Calculated properties

9R-BaRuO3 in R-3m, S substituting for O (site 2 of 2), 1 in 18 by MS-B86bl => density of electronic states g(E) within roughly 0.4 eV on either side of the Fermi level 0.590 states/eV per atom
AgCuIn4 in Cccm, Pd substituting for Cu, 1 in 6 by DFT (PBEsol) (remark: doubtful) => density of electronic states g(E) within roughly 0.4 eV on either side of the Fermi level 0.355 states/eV per atom
Sc₂SnS₄ in P4/mmm, N dopant on a S site (next to 4 Sc and 2 Sn), x_N = 12.5% by r2SCAN+rVV10 => density of electronic states g(E) within roughly 0.4 eV on either side of the Fermi level 0.251 states/eV per atom
LaPt6Ga4 in P-6m2 by r2SCAN+SOC => density of electronic states g(E) within roughly 0.4 eV on either side of the Fermi level 0.393 states/eV per atom
Zr₃CN in R3m, Hf dopant on a Zr site (next to 3 N), 1/21 substitution by hybrid DFT (HSE06) => density of electronic states g(E) within roughly 0.4 eV on either side of the Fermi level 0.428 states/eV per atom
Sc₄PdGa₃ in Pmm2, Nb dopant on a Sc site (next to 7 Ga), 1/16 substitution by vdW-DF2 => density of electronic states g(E) within roughly 0.4 eV on either side of the Fermi level 0.841 states/eV per atom
Ba4AgGe in C2/c, neutral C interstitial, 24-atom cell by AM05 (remark: doubtful: the average over energy may be far from the value at the Fermi level itself, and can even change the other way) => density of electronic states g(E) within roughly 0.4 eV on either side of the Fermi level 0.947 states/eV per atom
Ca2YAu2AgIn3 in Cm, Hf substituting for Ca, 1 in 6 by DFT (r2SCAN) => density of electronic states g(E) within roughly 0.4 eV on either side of the Fermi level 0.431 states/eV per atom
LaYBiTe in R3m, P substituting for Te, 1 in 7 by DFT (LDA) => density of electronic states g(E) within roughly 0.4 eV on either side of the Fermi level 0.376 states/eV per atom
Au3In2Sb in C2/m, neutral Sb-on-Au antisite (site 2 of 2), 36-atom cell by DFT (PBEsol) => density of electronic states g(E) within roughly 0.4 eV on either side of the Fermi level 0.372 states/eV per atom
Cr3Si-type Nb₃Al, Pt dopant on an Al site, x_Pt = 25% by WC => density of electronic states g(E) within roughly 0.4 eV on either side of the Fermi level 1.054 states/eV per atom
Sr₃IrN₃ in P6₃/m by DFT (r2SCAN) => density of electronic states g(E) within roughly 0.4 eV on either side of the Fermi level 0.585 states/eV per atom
Sc₃Ir₂Zn in P4/mmm, neutral Ir-on-Sc antisite (14-fold site), cell size N_atoms = 24 by DFT (r2SCAN) => density of electronic states g(E) within roughly 0.4 eV on either side of the Fermi level 0.398 states/eV per atom
NbMo₃Se₆Te₂ in P3m1, neutral vacancy on the Mo sublattice (site 2 of 3), cell size N_atoms = 36 by hybrid DFT (HSE06) => density of electronic states g(E) within roughly 0.4 eV on either side of the Fermi level 0.339 states/eV per atom
CaY6Se8 in Fm-3m, S substituting for Se (5-fold site), 6.25% S by hybrid DFT (HSE06) (remark: doubtful) => density of electronic states g(E) within roughly 0.4 eV on either side of the Fermi level 0.281 states/eV per atom
V₂Pd in P4/nmm, neutral vanadium-on-Pd antisite, cell size N_atoms = 24 by DFT (PBEsol) => density of electronic states g(E) within roughly 0.4 eV on either side of the Fermi level 1.048 states/eV per atom, DOS spin polarization near EF -0.44 %, net spin magnetisation per cell 0.519 Bohr magnetons, maximum local spin moment 0.296 Bohr magnetons